According to the study of a defect (r2SCAN, against HSE06's band edges), interstitial Cu in ScAl3N4 (Cmmm) has a defect formation energy for a midgap Fermi level, minimized over the allowed atomic chemical potentials of 5.16 eV and a copper interstitial defect formation energy relative to the pure element, with the Fermi level at midgap of 5.16 eV. According to the study of a defect (r2SCAN, against HSE06's band edges), H_i in anti-Ruddlesden-Popper Ca4P2O has a defect formation energy for a midgap Fermi level, minimized over the allowed atomic chemical potentials of 1.21 eV and a formation energy of interstitial H⁺ with the Fermi level at the valence band maximum of 0.18 eV. According to the study of a defect (r2SCAN+rVV10, against HSE06's band edges, with one trapped carrier's self-interaction removed), Na vacancy in Na2HfGeO5 (Cmc21) has a defect formation energy for a midgap Fermi level, minimized over the allowed atomic chemical potentials of 0.44 eV. At the the study of a defect (r2SCAN, against HSE06's band edges, with one trapped carrier's self-interaction removed) level, H_i in barium trititanate (P2_1/m) shows a defect formation energy for a midgap Fermi level, minimized over the allowed atomic chemical potentials of -0.25 eV. According to the study of a defect (r2SCAN, against HSE06's band edges), H_i in yttrium orthoaluminate (Pnma) has a defect formation energy for a midgap Fermi level, minimized over the allowed atomic chemical potentials of 2.49 eV. At the the study of a defect (r2SCAN+rVV10, against HSE06's band edges) level, C_N in gallium aluminum nitride (Ga2AlN3) (Cmc2_1) shows a defect formation energy for a midgap Fermi level, minimized over the allowed atomic chemical potentials of 1.84 eV. At the the study of a defect (r2SCAN, against HSE06's band edges) level, Cl_i in bismuth arsenate (I4_1/a) shows a defect formation energy for a midgap Fermi level, minimized over the allowed atomic chemical potentials of 4.30 eV and a chlorine interstitial defect formation energy relative to the pure element, with the Fermi level at midgap of 3.10 eV. According to the study of a defect (r2SCAN, against HSE06's band edges), As_Te in zinc beryllium telluride (ZnBe3Te4) (P6_3mc) has a defect formation energy for a midgap Fermi level, minimized over the allowed atomic chemical potentials of -0.11 eV.